First-principles data

With one-shot HSE06 on r2SCAN+rVV10 orbitals and geometries, we obtain for a free-standing (111) film of 5 cation layers cut from monoclinic (P21/c) Hf0.5Zr0.5O2 (Hf and Zr in alternate planes, with 4 HF taken up on each face per 49 Å² cell) (remark: not checked against measurements; sensitive to the arrangement of H) a change in ionisation energy from the bare film (from the bulk band edge, mean of both faces) of 0.58 eV.
Calculations on a free-standing (011) film of 8 cation layers cut from polar orthorhombic (Pca21) HfO2 (polar axis c, with 1 H2O taken up on each face and 1 × (H⁺ taken off on the positive face and H⁺ added on the negative face) per 37 Å² cell) with one-shot HSE06 on r2SCAN+rVV10 orbitals and geometries (remark: not checked against measurements; the bare film is only metastable; sensitive to the arrangement of H) yield a change in ionisation energy from the bare film (from the bulk band edge, mean of both faces) of 0.96 eV.